First-principles data

When Zr2InAs (Cm) is calculated with LDA, the mean density of states in a window of roughly ±0.4 eV centred on E_F is 0.515 states/eV per atom.